Computed values

Q: What does mBJ give for Mo3WS8 (Pmm2, #25)?
A: The computed widest band gap in the vicinity of the Fermi level is 1.005 eV and the computed HOMO-LUMO energy gap ΔEHL is 1.005 eV.

Q: What does PET-MAD-S 1.6 (machine-learned potential) give for a (10-10)-oriented NbTiC2 surface (R-3m, #166) (3.6 Å thick film)?
A: The E_surf is 3.08 J/m^2.

Q: What does r2SCAN meta-GGA give for the neutral V_Si defect (site 2 of 4) in Ni3CoSi8 (C2/m, #12) (36-atom simulation cell)?
A: The density of electronic states g(E) within roughly 0.4 eV on either side of the Fermi level is 0.210 states/eV per atom.

Q: What does rev-vdW-DF2 give for the In_Ge defect in orthorhombic germanium monosulfide (12.5% In substitution)?
A: The unit-cell parameter a is 10.77 Å, the lattice constant b is 3.698 Å, the cell parameter along the c axis is 4.242 Å, the average bond length at the dopant site (3 nearest neighbors) is 2.696 Å and the ΔV/V (per-atom volumes) is 0.980 %.

Task: estimate the DFT (PBE) result for a (100)-oriented SnGeO4 surface (Cmmm, #65) (6.5 Å thick film).
Answer: electron affinity χ 6.90 eV

Q: What does r2SCAN meta-GGA give for the P_Ge defect in wurtzite germanium carbide (1 out of 24)?
A: The computed widest band gap in the vicinity of the Fermi level is 2.661 eV and the computed HOMO-LUMO energy gap ΔEHL is 0.000 eV.

Q: What does DFT (PBEsol) give for a (11-20) film of AlAs (about 9 Å thick, with Sb for the outermost As)?
A: The density of electronic states g(E) within roughly 0.2 eV on either side of the Fermi level is 0.267 states/eV per atom.

Task: estimate the DFT (PBEsol) result for the P_S defect in a sheet of HfSSe (14.3% P substitution) (remark: doubtful: the moment doesn't fit the electron count, so bands are partly filled on this k-mesh).
Answer: total magnetization of the cell 0.778 μB and largest on-site spin moment 0.071 μB

Q: What does DFT (PBE) give for a (100)-oriented zirconia surface (P4_2/nmc, #137) (5.4 Å thick film)?
A: The computed energy gap is 2.65 eV.
In the lab, bulk ZrO2 (tetragonal, P42/nmc) shows a band gap of 5.8 eV.

Task: estimate the DFT (PBEsol) result for the Sb_Si defect (site 1 of 2) in SnSiC2 (P3m1, #156) (1 out of 8) (remark: doubtful).
Answer: substitutional energy 2.87 eV

Q: What does DFT (PBEsol) give for Ti2RbCP (P4mm, #99)?
A: The unit-cell parameter a is 4.039 Å, the cell parameter along the c axis is 6.921 Å, the ρ_calc is 3.297 g/cm3, the mean nearest-neighbour (NN) spacing is 2.340 Å and the mean nearest-neighbor distance dNN(Rb) is 3.004 Å.

Q: What does DFT (PBEsol) give for the neutral Sb_Te defect (site 1 of 6) in a sheet of Bi3SbTe6 (20-atom simulation cell) (remark: doubtful)?
A: The work function Φ is 5.27 eV.

Task: estimate the HSEsol result for a (100)-oriented In2AsSb surface (Pmn2_1, #31) (4.5 Å thick film).
Answer: electron affinity χ 3.60 eV

Q: What does DFT (PBE) give for sodium tantalate (R3c, #161)?
A: The ρ_calc is 6.845 g/cm3, the mean nearest-neighbour (NN) spacing is 2.063 Å, the unit-cell parameter a is 5.550 Å, the cell parameter along the c axis is 13.74 Å and the avg. distance from Na to its 6 NNs is 2.580 Å.
When NaTaO3 (perovskite type, Pnma) is measured, the density is 7.119 g/cm³ (X-ray cell volume).

Task: estimate the SevenNet-0 (machine-learned potential) result for a (10-10)-oriented titanium carbide surface (P6_3/mmc, #194) (6.2 Å thick film).
Answer: E_surf 2.06 J/m^2
Experimentally, TiC (Fm-3m) has a mean surface energy of 1.19 J/m² (polycrystal).

Task: estimate the DFT (PBE) result for the (11-20) surface of MgScGaO4 (R3m) (6.6 Å film).
Answer: computed energy gap 3.25 eV